Simulation summary

Compound  Case  Functional  Remark  Al 2p3/2 core-level binding energy (CLBE, from the surface's pre-adsorption vacuum level, aligned to one measured peak) [eV]
OH-terminated amorphous Al₂O₃ (7.2 OH nm⁻²)  surface Al atom (bonded to 5 O, and to N of the adsorbate; 1.8 Å below the adsorbate-free surface's top heavy atom) beside intact adsorbed Mo(NMe2)4, adsorbed at an areal density of 0.90/nm²  r2SCAN ΔSCF on r2SCAN+rVV10 geometries  its lab check passed, but had no case like this; one small patch, and a learned potential made the glass; the surface is metastable, as it has a lower form; its calibration, in a metal, may not carry over; at best metastable, as a reacted form is lower  79.45